Simulation summary

H-adatom-decorated Re_Mo in isolated 1L 2H-MoTe₂ was studied in rev-vdW-DF2 (remark: the same atoms are lower as another defect; not checked against measurements), where its pairing energy (neutral defects, positive means attraction) equals 0.16 eV.
Within DFT-r2SCAN, Ir on Al's site paired with one Al vacancy in Al3Ir (P63/mmc) (remark: not checked against measurements; a lower form of the defect may exist; the crystal distorts easily, so it may depend on the cell; may not be converged with the cell's size) is found to have a pairing energy (Al vacancy and Ir on Al's site, positive means attraction) of -0.66 eV.
the O_Se substitution with a neighbouring V_Se on the far side of free-standing 1L 2H-MoSe₂ was studied in rev-vdW-DF2 (remark: not checked against measurements), where its pairing energy (neutral defects, positive means attraction) equals 0.24 eV.
H-adatom-decorated Hf_W in isolated 1L 2H-WS₂ was studied in r2SCAN+rVV10 (remark: the same atoms are lower as another defect; not checked against measurements), where its pairing energy (neutral defects, positive means attraction) equals 1.53 eV.